Calculated properties

threefold-coordinated Si atom with one dangling bond and three Si neighbours, near the interface between Al2O3 and Si(001), 0.5 Å into the Si from interface 2, the lower (001) face of Si against Al2O3, total charge 0, reaction: Si• + HF → Si-F + H | RPBE (remark: one path at one site in one model; an end point may not be fully relaxed; not checked against measurements) | reaction energy from isolated reactants to isolated products 0.35 eV
SiH3 adsorbed on Co/Si-terminated CoSi(100) precovered with 3.2 Me-amd per nm², 1.56 nm² cell, Me-amd: N,N'-dimethylacetamidinate | optB88-vdW//rev-vdW-DF2 (remark: the same calculation in rev-vdW-DF2 missed its lab check on clean surfaces; the layer has a lower arrangement that the search missed) | formation energy referenced to gas-phase SiH4 and H2 -0.80 eV
beta-trisilicon tetranitride, lead replacing silicon (Pb_Si), defect charge q = 0, n_def = 1 × 10^20 cm^-3, orientation-averaged | HSE06 (partly with r²SCAN force constants) + T-matrix and Boltzmann transport (remark: the same calculation in r2SCAN missed its lab check; this method makes the pure crystal's conductivity far too high) | extra thermal resistivity at T = 300 K 14 m K/kW
one adsorbed chromium atom at a step with a triangular microfacet (B type) on the (111) surface of iridium | DFT (PBEsol) (remark: the same calculation in r2SCAN+rVV10 missed its lab check on barriers) | upper-terrace surface diffusion activation energy, hop mechanism 0.238 eV | migration barrier along the step bottom, by hopping 0.372 eV | descent saddle-point energy for the hop mechanism, relative to the upper-edge adsorption site 0.334 eV | ΔEES for the hopping mechanism, ETS(descent) − ETS(terrace) 0.148 eV | step-descent barrier by exchange, from the upper step edge 0.676 eV | Ehrlich-Schwoebel (ES) barrier, exchange mechanism, as descent saddle minus terrace saddle 0.490 eV
a-Ga-Zn-O (cation ratio Ga:Zn = 1:5), Ga atom (bonded to 5 O; 3.97 Å from the defect) at interstitial H (charge +1; as a hydroxyl; nearest metals Zn at 2.4 Å, Ga at 2.5 Å, Zn at 2.6 Å, Zn at 2.6 Å and Zn at 2.8 Å) | HSE06 on r²SCAN geometries (remark: such values missed their lab check; a learned potential made the glass; includes a lasting rearrangement of the glass; the sign means little, as η is near 1) | ⁷¹Ga QCC (C_Q) -8.1 MHz
BN, recoiling B atom, hexagonal BN structure, bonded to 3 N, 192-atom cell at 0 K, at r2SCAN+rVV10's lattice, kicked about 3° off [-1010], 3° from pointing at a bonded neighbour, on a line that passes 0.1 Å from the N atom 1.4 Å ahead, one trajectory after a recoil of 39.1 eV | RPBE on r²SCAN geometries (remark: not checked against measurements) | excess potential energy ΔE_pot over the pristine lattice at the trajectory's highest-energy snapshot 28.76 eV
gas-phase ligand-exchange reaction BHCl2 + AlH3 → BH2Cl + AlH2Cl | PBE0-D3(BJ)//ωB97X-D3(BJ) (remark: not checked against measurements) | ΔH_rxn at 298 K -70.2 kJ mol⁻¹
C-for-O substitution with extra H near the interface of a-SiO2 capping a-InGaZnO4 (model 2), depth in a-InGaZnO4 = 6.6 Å, relative to interface 1 | HSE06 hybrid DFT (remark: one site in one model; one charge is only metastable; the glass itself may hold the carrier; the passivant doesn't stay bonded at the defect; includes a wider rearrangement of the stack; this method missed its lab check) | (+1/0) charge transition level above the a-InGaZnO4 VBM 2.66 eV
α-cristobalite SiO2(101) with 4.9 Q³ silanols/nm², C atom (in C8H19HfN2; bonded to 3 H and C; one of 4 alike) of the adsorbed product of the step O-Hf(NEt2)3* → O-Hf(NEt2)(NEtCHMe)* + HNEt2 (earlier: Hf(NEt2)4 binds at O-H and loses NEt2 as HNEt2), θ = 0.61 nm⁻² | PBEsol ΔSCF on r²SCAN+rVV10 geometries (remark: not checked against measurements; the product may have lower forms) | core-level C 1s binding-energy shift (relative to C bonded to 3 H and C in gaseous Hf(NEt2)4) -0.11 eV
wurtzite gallium(III) nitride, fluorine at an interstitial site neighboring a gallium-site vacancy (F_i–V_Ga), spin-polarized, total moment 1 μB at charge state -1 and 0 μB at charge state -2 | DD-r²SCAN + one-dimensional multiphonon theory with HSE06 coupling (remark: such values missed their lab check badly, and real capture can be far faster) | direct NMP electron capture cross section, 300 K, charge state -1 1.8e-19 cm²
carbon substituting for hafnium near the interface of amorphous HfO2 on amorphous InGaZn4O7, at a depth of 1.2 Å in amorphous HfO2 from interface 1, 5-fold coordinated by O | HSE06 hybrid DFT (remark: one site in one model) | net spin magnetic moment in charge state 0 0.00 μ_B | d(C–O), shortest bond of the C atom, q = 0 1.243 Å | IAO charge of the C atom, charge state 0 0.76 e
a-In-Zn-O (cation ratio In:Zn = 1:1), O atom (bonded to 1 In and 3 Zn; 3.94 Å from the defect) at an O vacancy holding two H (charge +2; as one H on metal and a hydroxyl; the missing O was bonded to 2 In and 2 Zn; nearest metals Zn at 1.9 Å, In at 2.1 Å, Zn at 2.6 Å, In at 3.0 Å and In at 3.6 Å) | LAK on r²SCAN geometries (remark: such values missed their lab check; a learned potential made the glass) | NQCC C_Q for ¹⁷O -1.77 MHz
gas-phase ligand-exchange reaction NbHF4 + AlH3 → NbH2F3 + AlH2F | PW6B95-D3(BJ)//ωB97X-D3(BJ) (remark: not checked against measurements) | ΔH_rxn at 298 K -15.6 kJ mol⁻¹
MgZnO2 (Pmc21) with Ce on 3.12% of the Zn sites (6.6×10²⁰ cm⁻³), ordered alloy, periodic array of neutral dopants, at the undoped r2SCAN lattice, no spin-orbit coupling | r2SCAN meta-GGA (remark: not checked against measurements; its carriers are neither clearly free nor bound) | mean energy of the lowest minority-spin Ce f level in the conduction band (above the valence band edge) 5.08 eV | bottom of the lowest minority-spin Ce f level in the conduction band (above the valence band edge) 4.55 eV | top of the lowest minority-spin Ce f level in the conduction band (above the valence band edge) 5.34 eV | filling of the lowest minority-spin Ce f level in the conduction band 0.0 % | share on Ce of the lowest minority-spin Ce f level in the conduction band 80 %
H-terminated Si(100)-(2×1) (one H per dimer atom), gain peak (mostly the antisymmetric C-H stretch of CH3 bonded to O) in the infrared difference spectrum (after less before, reacting groups only, field normal to the surface, 20 cm-1 line width) of the step Si-H* + Si(nPr)(OMe)3 → Si-Si(nPr)(OMe)2* + MeOH, computational cell 1.2 nm² in area | r²SCAN+rVV10 (remark: not checked against measurements; the product may have lower forms) | integrated absorption intensity A gained per cell, as for one IR line of equal height 11 km/mol
SiF3-Ge(GeH3)3 + H2O2 reaction in water (Si–Ge bond oxidation, cluster model of SiGe), multistep oxidation in 1 M etchant with 3 extra explicit solvent waters | PBE0-D3(BJ)/SMD//B3LYP-D4 (remark: this method missed its lab check; ωB97M-V's barriers for Ge and SiGe are far above those from measured etch rates) | ΔG‡ at 25 °C (maximum rise in G from the reactants or any prior minimum) 48.8 kJ mol⁻¹ | log10 of the pseudo-first-order Eyring rate constant per bond in s⁻¹ at 25 °C and 1 mol/L etchant 4.2
single niobium atom on free-standing graphene with a V2(555-777) defect | rev-vdW-DF2 on r²SCAN+rVV10 geometries (remark: the same calculation in r2SCAN+rVV10 missed its lab check) | −ΔE_ads at the most stable site, relative to the free atom 3.69 eV | transition-state energy relative to the isolated atom, for passage through the sheet -0.48 eV | energy of the most strongly bound site measured from the adatom state on the pristine sheet -2.22 eV | relative energy of the pass-through transition state (zero: adatom on pristine sheet) 0.99 eV
fluorinated anatase TiO2(101) at an F density of 10.3 per nm², reaction Ti* + 4 F* + 2 HCOOH(g) → Ti vacancy + TiF2(HCOO)2(g) + 2 HF(g) at a top Ti atom (originally bonded to 4 O and 2 F), periodic surface cell, 1.16 nm² in area | HSE06-D3(BJ)//r²SCAN+rVV10 (remark: r2SCAN+rVV10 missed its lab check on which materials etch) | overall reaction energy, normalized per atom removed 4.40 eV
fluorinated In2O3(111) surface of the bixbyite phase at a F coverage of 3.4 nm⁻², ligand transfer F* + SnCl4 → Cl* + SnFCl3, which hands Cl to a top In atom (originally bonded to 3 O and 3 F), periodic surface cell, 1.78 nm² in area | transition-state theory on rev-vdW-DF2//r²SCAN+rVV10 (remark: r2SCAN+rVV10 missed its lab check on barriers; a higher saddle may lie on the way; the barrier may be largely the molecule's release from another site; the products lie above the transition state) | log10 of the reaction rate per free site (s⁻¹) from the gas at 1 Torr and 250 °C 0.8 | log10 of the reaction rate per free site (s⁻¹) from the gas at 1 Torr and 350 °C 0.7
sinoite (disilicon dinitride oxide), copper replacing silicon (Cu_Si), spin-polarized, total moment 2 μB at charge state -1 and 1 μB at charge state -2 | HSE06 hybrid DFT | configuration coordinate displacement ΔQ for the -1/-2 transition 1.19 amu^½ Å | largest single-atom relaxation between charge states -1 and -2 0.10 Å
an O vacancy with 2 N in place of 2 O beside it near the interface of amorphous Al2O3 on monolayer MoS2, 1.5 Å into the amorphous Al2O3 from interface 1 | HSE06+D3(BJ) (remark: one site in one model; shallow levels aren't counted; includes a wider rearrangement of the stack; a more oxidized form may be more stable; its depth differs with its charge) | ground-state charge for an electron chemical potential at the VBM of monolayer MoS2 3 e | stable defect charge at EC − EF = 0 in 1L MoS2 0.00 e
monoclinic gallia, vanadium replacing gallium, charge +1, spin 1/2, on the Ga site with 6 O at a mean 2.00 Å, about Cs symmetry, nucleus: V with 6 O at 1.87 to 2.07 Å, part of the defect and with the most spin | DD-PBE0 on HSE06 geometries | ∫(ρ↑ − ρ↓) dV over the atom's Voronoi cell 0.986 electrons
a-Ga-Zn-O (cation ratio Ga:Zn = 1:2), O atom (bonded to 1 Ga and 2 Zn; 3.41 Å from the defect) at interstitial H (charge -1; as a hydroxyl; nearest metals Ga at 2.5 Å, Zn at 2.6 Å, Ga at 2.7 Å, Zn at 2.7 Å and Zn at 2.7 Å) | HSE06 on r²SCAN geometries (remark: such values missed their lab check; a learned potential made the glass; metals trap two of the electrons, and in HSE06 such forms are almost never as stable as charge +1) | NQCC C_Q for ¹⁷O 4.21 MHz
atomic N adsorbed on hydroxylated MgO(111), with 13.1 bridging OH per nm², coverage 1.09 per nm² | r²SCAN+rVV10 (remark: not checked against measurements; at best metastable, as a reacted form is lower in r2SCAN+rVV10) | Ead (negative values indicate attraction to the surface) -0.11 eV | adsorption energy relative to ½ N2 4.68 eV
hydroxylated monoclinic HfO2(-111) surface (2.3 terminal OH/nm², 2.3 bridging OH/nm²), surface O atom (bonded to Hf, and to Mo of the adsorbate; accepting an H bond from O; 0.3 Å above the adsorbate-free surface's top heavy atom; one of 2 alike) beside the adsorbed product of the step O-H* + O-MoO2Cl* → (O)2MoO2* + HCl (earlier: MoO2Cl2 binds at O-H and loses Cl as HCl), θ = 0.76 nm⁻² | PBEsol ΔSCF on r²SCAN+rVV10 geometries (remark: its lab check passed, but had no case like this; the product may have lower forms) | O 1s BE (vs. E_vac of the adsorbate-free surface, one-point calibration to experiment) 535.37 eV | O 1s binding energy shift relative to the substrate peak 0.02 eV
gas-phase ligand-exchange reaction ZrCl4 + Ga(CH3)3 → Zr(CH3)Cl3 + Ga(CH3)2Cl | collision-limit rate theory on ωB97M-V//ωB97X-D3(BJ) (remark: not checked against measurements; no saddle was found, and the real rate may be far lower) | upper bound on log₁₀(k∞/k_coll) at 100 °C -3.6 | upper bound on log₁₀(k∞/k_coll) at 200 °C -2.6 | upper bound on log₁₀(k∞/k_coll) at 300 °C -1.9 | upper bound on log₁₀(k∞/k_coll) at 400 °C -1.4
amorphous In-Ga-Zn oxide (In:Ga:Zn = 2:3:1), Ga atom (neighbours O at 1.80, 1.81, 1.82 and 1.91 Å; nearest metal Ga at 2.81 Å; 2.28 Å from the defect) at an O vacancy (charge +2; the missing O was bonded to 1 In and 2 Ga; nearest metals Ga at 2.3 Å, Ga at 2.4 Å, In at 2.6 Å, Zn at 2.8 Å and Ga at 3.1 Å) | r2SCAN meta-GGA (remark: such values missed their lab check; a learned potential made the glass; includes a lasting rearrangement of the glass) | ⁷¹Ga QCC (C_Q) 18.5 MHz | EFG asymmetry parameter η 0.38
wurtzite ZnO with Mn on 4.17% of the cation sites, stress-free, one quasi-random Zn46Mn2O48 cell | r2SCAN meta-GGA (remark: not checked against measurements; the gap is narrow, which makes responses unsure) | squared thickness-mode coupling factor k_t² 7.7 %
AlAs (F-43m) with 6.25% of the Al atoms replaced by Cd (1.4×10²¹ cm⁻³), periodic charge-neutral doping, pristine r2SCAN lattice constants, SOC not included | HSE06 on r²SCAN geometries (remark: not checked against measurements) | EV − EF 0.192 eV | energy difference between the conduction band edge and the Fermi level (Ec − EF) 2.162 eV
wurtzite aluminium nitride, oxygen replacing nitrogen neighboring lithium replacing aluminum (O_N–Li_Al), charge 0, spin 1/2, about Cs symmetry, nucleus: Al with 4 N at 1.87 to 1.89 Å, 1.89 Å from the atom with the most spin | DD-PBE0 on HSE06 geometries | ²⁷Al quadrupolar coupling constant 3.77 MHz | ∫(ρ↑ − ρ↓) dV over the atom's Voronoi cell 0.001 electrons
gaseous GeHBr, name: bromogermylene | binary-encounter-Bethe (BEB) theory on G0W0 levels//ωB97X-D3(BJ) (remark: not checked against measurements) | electron energy E_max at peak ionization cross section 55 eV
interstitial H near the interface of pseudomorphic Ge on Si(001), 0.0 Å into the Si from interface 1, bonded to 1 Ge + 1 Si at charge +1, bonded to 1 Si at charge -1 | HSE06 hybrid DFT (remark: one site in one model; one charge is only metastable; this method missed its lab check) | energy of the +1/-1 charge transition level above the valence-band maximum of germanium -0.10 eV | E_CBM(Ge) − ε(+1/-1) 0.55 eV | energy of the +1/-1 charge transition level above the valence-band maximum of silicon 0.86 eV | E_CBM(Si) − ε(+1/-1) 0.26 eV | energy of the 0/-1 charge transition level above the valence-band maximum of germanium -0.33 eV | E_CBM(Ge) − ε(0/-1) 0.78 eV